Computed values

Crystal	Case	Method	Remark	Result
α-quartz SiO2(0001) with 9.7 F per nm²	band of the Si-F stretch of F bonded to Si (the higher in wavenumber of 2 such; one mode per cell), 1.4 nm² cell	DFT-PBEsol	-	average length of the stretching bonds 1.574 Å
bare (0001) surface of β-Si3N4	band of the N-C stretch of CH2 bonded to C and N (mixed with the N-C stretch of CH3 bonded to N; skeletal bend at Si bonded to four N; the highest in wavenumber of 3 such; one mode per cell) at the reacting site after the step Hf(NEtMe)4 → Hf(NEtMe)3* + NEtMe*, 1.5 nm² surface cell	DFT-PBEsol	the product may have lower forms	average length of the stretching bonds 1.447 Å
fluorinated wurtzite ZnO(10-10), with 11.9 F per nm²	band of the antisymmetric Zn-F stretch of F bonded to two Zn (mixed with the antisymmetric Zn-O stretch of O bonded to four Zn; the lower in wavenumber of 2 such; 4 modes per cell), 1.3 nm² surface cell	r²SCAN+rVV10	-	average length of the stretching bonds 1.940 Å; Cartesian force constant of the bonded pair projected onto the bond axis 7.3 eV/Å²
hydroxylated m-HfO2(-111) with 2.3 terminal and 2.3 bridging OH groups per nm²	band of the O-H stretch of OH bonded to Hf (one mode per cell) at the reacting site after the step Mo(CO)6 → Mo(CO)5* + CO, 1.3 nm² surface cell	rev-vdW-DF2	the product may have lower forms	average length of the stretching bonds 0.972 Å
Si(001)-2×1 surface without adsorbates	band of the Si-H stretch of SiH2 bonded to two Si (2 modes per cell) at the reacting site after the step Si2H6(g) → Si2H5* + H* (at the two atoms of one dimer (bare Si and bare Si)), 2.4 nm² surface cell	r²SCAN+rVV10	the product may have lower forms	average length of the stretching bonds 1.488 Å; Cartesian force constant of the bonded pair projected onto the bond axis 16.5 eV/Å²
Ge(100)-(2×1) with 0.5 ML OH and 0.5 ML H (one of each on every dimer, OH all on one side of the row)	band of the O-H stretch of hydrogen-bonded OH bonded to Ge (one mode per cell) at the reacting site after the step O-H* + Hf(NMe2)4 → O-Hf(NMe2)3* + HNMe2, 1.3 nm² surface cell	rev-vdW-DF2	the product may have lower forms	average length of the stretching bonds 1.004 Å
hydroxylated rutile SnO2(110), with 4.7 terminal OH and 4.7 bridging OH per nm²	band of the O-H stretch of weakly hydrogen-bonded OH bonded to Sn (6 modes per cell), 1.3 nm² cell	rev-vdW-DF2	-	average length of the stretching bonds 0.980 Å
surface-hydroxylated α-Al2O3(0001) with bridge-bonded OH at an areal density of 15.3 nm⁻²	band of the O-H stretch of hydrogen-bonded OH bonded to two Al (one mode per cell) at the reacting site after the step O-H* + O-HfCl3* → (O)2HfCl2* + HCl (earlier: HfCl4 binds at O-H and loses Cl as HCl), 1.4 nm² surface cell	DFT-PBEsol	the product may have lower forms	average length of the stretching bonds 0.983 Å